First-principles data

formula, space group, system, functional, remark, result
Mg3GeZn2O6, P3m1, -, DFT (PBEsol), -, cell volume per atom 12.5 Å³/atom
CdPbSe2, P4/mmm, -, DFT (PBE), -, density of states within about 0.2 eV of the Fermi energy 0.149 states/eV per atom
NaLiTa2O4, P-3m1, -, PET-MAD-S 1.6 (machine-learned potential), -, elastic constant C44 71.44 GPa; Poisson's ratio from the Hill-averaged bulk and shear moduli 0.206; polycrystalline longitudinal elastic wave velocity vl 5.561 km s⁻¹; transverse wave speed cT in a polycrystalline solid 3.384 km s⁻¹; θD from the mean sound velocity 513.7 K
NaMgNdHg, F-43m, "+2% uniaxial strain along [001], other dimensions held", SevenNet-l3i5 (machine-learned potential), not the ground state, energy relative to the unstrained structure 1.235 meV atom⁻¹; uniaxial stress (tension positive) 0.719 GPa